At the r2SCAN+rVV10 level, HfTiCr6C4N4 in P-1 (remark: doubtful: it includes the strain energy of another functional's geometry) shows a mixing energy relative to HfCr3C2N2 and TiCr3C2N2 in the C2/m structure of 6.386 meV per atom.